DFT results

| Formula | Space group | Method | States at the Fermi level [per eV per atom] |
|---|---|---|---|
| Ce2Mo2C3 | #12 | r2SCAN | 0.66 |
| MnPd12Cu3 | #123 | r2SCAN | 0.92 |
| MnPd3Zn2 | #123 | r2SCAN | 0.21 |
| V5Al2C3 | #166 | r2SCAN | 0.50 |
| Hf3Ni6P5 | #59 | r2SCAN | 0.39 |
| MnPd5Pt2 | #55 | r2SCAN | 1.23 |
| Ag2CuSnS4 | I-4 | r2SCAN | 0.65 |
| hafnium(III) iodide | #193 | r2SCAN+rVV10 | 0.33 |
| Y3Mg2Ni2 | #65 | r2SCAN | 0.61 |
| Y3Ni2Au | P4/mmm | r2SCAN | 0.67 |
| Y2Sc2Sn2O | #139 | r2SCAN | 0.51 |
| Zr4AlGe | P4/mcc | r2SCAN | 0.75 |
| V2B | #140 | r2SCAN | 0.58 |
| LaY2Pd | P4/mmm | r2SCAN | 0.59 |
| SrFe6Ge6 | P6/mmm | r2SCAN | 0.26 |
| Ni2Pd9Cu | #123 | r2SCAN | 0.97 |